Formula  System  Functional  Remark  Result
surface reaction SiI2CH3(a) → SiICH3(a) + I(a) on the Si termination of hexagonal MoSi2(10-11)  -  optB88-vdW//rev-vdW-DF2  not checked against measurements; the surface itself rearranges  reaction energy (each species adsorbed separately) -0.80 eV
decomposition of surface-bound RuCl3 to RuCl2* and Cl* on Ru/Si-terminated CsCl-type RuSi (110)  -  RPBE//rev-vdW-DF2  this method puts whole depositions too far uphill  reaction energy (each species adsorbed separately) -0.06 eV
pristine Ru(0001)  reaction HfCp(NMe2)3 → C11H22HfN3* + H* (by C-H scission; HfCp(NMe2)3 = (cyclopentadienyl)tris(dimethylamido)hafnium) at a full inhibitor layer of benzotriazole (bound by benzotriazole → C6H5N3*; 1.9 per nm²), less one molecule per cell,, A = 1.57 nm² per cell  optB88-vdW//r2SCAN+rVV10  not checked against measurements  reaction energy (from the separated reactants to the adsorbed products) -1.43 eV
the reaction SiH3SiH* → SiH3* + SiH* on Si-terminated Mo3Si(110)  -  rev-vdW-DF2  not checked against measurements; an adsorbate has partly split  reaction energy (each species adsorbed separately) -0.11 eV